Simulation summary

compound	space group	case	theory	remark	result
Ti4Mn3Ru	Pmmm	-1.6% biaxial strain in the (001) plane	DFT (r2SCAN)	doubtful	density of electronic states g(E) within roughly 0.2 eV on either side of the Fermi level 0.691 states/eV per atom; spin polarisation near the Fermi level -68.12 %; maximum atom-resolved spin moment 1.483 Bohr magnetons
Pb₂Cd₂SnSe₅	P1̄, #2	-	hybrid DFT (HSE06)	-	theoretical smallest direct gap 1.415 eV